{"formula": "amorphous WO3 with an OH density of 4.1 nm⁻², as a model of native W oxide", "case": "reaction C2H3O2* + H2O → AcOH + OH* at a full inhibitor layer of acetic acid (bound by AcOH + OH* → C2H3O2* + H2O; 3.4 per nm²), A = 1.46 nm² per cell", "xc": "r²SCAN+rVV10", "remark": "one patch of a glass that a learned potential made; other bonds change too", "product-state length of the newly formed O–W bond [Å]": 1.74}